According to PET-OMat-S+D3(BJ) (machine-learned potential), ordered Sn0.75Ge0.25SSe (space group Pm) has an energy of formation of -0.39 eV per atom.
At the DFT-PBEsol level, RbLiSnCl6 (space group P312) shows a mean electron mass of 0.96 electron masses.
According to PET-MAD-S 1.6 (machine-learned potential), the Au8In (100) surface (space group C2/m) (8.6 Å thin film) has a surface energy of 0.97 J/m².
At the DFT (LDA) level, the Sr2Ag2ZrS5 (010) surface (space group C2/m) (5.8 Å thin film) shows a calculated smallest direct gap of 0.276 eV.
At the DFT-r2SCAN level, the ordered Hg0.75Zn0.25Se0.5Te0.5 (11-20) surface (space group R3m) (11.0 Å thin film) shows a surface energy of 0.10 J/m².
At the DFT-r2SCAN level, a neutral lead monovacancy (V(Pb)) (site 2 of 2) in Pb2TiSnO6 (space group R3) (30-site supercell, all Δμ = 0 relative to the elemental phases) shows a defect formation energy of 4.73 eV.
At the TM level, C substituting for N (next to 6 V) in NbVN2 (space group P-6m2) (1 in 24) shows a density of states within about 0.4 eV of the Fermi level of 0.350 states/eV per atom.
At the DFT-r2SCAN level, the TlGaO2 (010) surface (space group Ima2) (12.0 Å thin film) shows a calculated smallest direct gap of 2.569 eV.